Computed values

Ti3MnIr2 [P4/mmm] by DFT-r2SCAN → nearest neighbours (Ti–Mn) 2.57 Å, nearest neighbours (Ti–Ir) 2.66 Å
ThCr2Si2-type CeNi2As2 by DFT-r2SCAN → nearest neighbours (Ni–As) 2.35 Å, nearest neighbours (Ce–As) 3.18 Å
Rb6CdO4 [P63mc] by DFT-r2SCAN → nearest neighbours (Cd–O) 2.22 Å, nearest neighbours (Rb–O) 2.78 Å
C21H14BrClN2 [P-1] by r2SCAN+rVV10 → nearest neighbours (C–H) 1.08 Å, nearest neighbours (C–N) 1.34 Å, nearest neighbours (N–N) 1.35 Å, nearest neighbours (C–C) 1.38 Å, nearest neighbours (C–Cl) 1.74 Å, nearest neighbours (C–Br) 1.90 Å
Tl2CuCl2F2 [Cmce] by r2SCAN+U+rVV10 → nearest neighbours (Cu–F) 1.90 Å, nearest neighbours (Cu–Cl) 2.32 Å, nearest neighbours (Tl–F) 2.92 Å
Cs4SrCl6 [R-3c] by r2SCAN+rVV10 → nearest neighbours (Sr–Cl) 2.87 Å, nearest neighbours (Cs–Cl) 3.41 Å
La3Mg3Au2In [P-62m] by DFT-r2SCAN → nearest neighbours (Mg–In) 2.96 Å, nearest neighbours (Mg–Au) 2.97 Å, nearest neighbours (La–Au) 3.24 Å
Fe2Ir4GaAl [P4/mmm] by DFT-r2SCAN → nearest neighbours (Fe–Ir) 2.60 Å, nearest neighbours (Ir–Al) 2.60 Å, nearest neighbours (Ir–Ga) 2.61 Å